Within HISS, InPb (Fddd, no. 70) is found to have a calculated band gap of 0.0 eV. In the lab, InPb (phase not stated) shows a band gap of 0 eV (a metal, no gap).
Cs2MoOBr5 (I4mm) (+3% biaxial strain in the (001) plane) was studied in mTASK, where its calculated band gap equals 2.3 eV.
Within hybrid DFT (HSE06), KGaPo2 (I4/mcm, no. 140) is found to have a calculated band gap of 1.0 eV.
Within DFT (LDA), ordered Mg0.5Hg0.5O (R-3m, no. 166) (at 4 GPa) is found to have a calculated band gap of 1.7 eV.
Within r²SCAN+D3(BJ), SbPO2F6 (P-1, no. 2) is found to have a calculated band gap of 5.6 eV.
Within HSEsol, WPd2 (Immm, no. 71) is found to have a calculated band gap of 0.0 eV.
Within r²SCAN+SOC, Ta6MoRh (Cmmm, no. 65) (on the lattice of V6MoRh) is found to have a calculated band gap of 0.0 eV.
Within DFT (LDA), ordered In0.5Al0.5P0.25As0.75 (Cm, no. 8) is found to have a calculated band gap of 0.5 eV.
Hf2TiGeC4 (P3m1, no. 156) (on the lattice of Hf2TiSiC4) was studied in DD-RSH-CAM, where its calculated band gap equals 1.5 eV.
Within DD-RSH-CAM, tetragonal germanium disulfide (I-42d, no. 122) is found to have a calculated band gap of 4.1 eV. Measurements on GeS2 (amorphous) find an optical gap of 3.07 eV (298 K, Tauc gap).
Mg2CdZn3Te6 (P3m1, no. 156) was studied in r²SCAN+D4, where its calculated band gap equals 1.7 eV.
Hg3HfTi2N6 (C2/m, no. 12) was studied in DFT (r2SCAN), where its calculated band gap equals 0.5 eV.